Task: estimate the r²SCAN+rVV10 result for triclinic C2H8Br3CuNO [P-1].
Answer: stiffness matrix element C24 3.7 GPa, stiffness matrix element C25 0.7 GPa, stiffness matrix element C26 -1.6 GPa, stiffness matrix element C34 -0.9 GPa, stiffness matrix element C35 0.5 GPa and stiffness matrix element C36 -3.0 GPa